First-principles data

According to a learned potential (on structures that it relaxed and DFT didn't), ordered Na2Se0.75S0.25 [Pm-3m, cubic] (ion: Na, by: vacancy, directions: 1) has a MLIP migration energy for vacancy-mediated Na diffusion along the most favorable pathway of 0.28 eV.

At the a learned potential (on structures that it relaxed and DFT didn't) level, Na2InSbS4 [P2/m, monoclinic] (ion: Na, by: vacancy, directions: 1) shows a MLIP migration energy for vacancy-mediated Na diffusion along the most favorable pathway of 0.45 eV.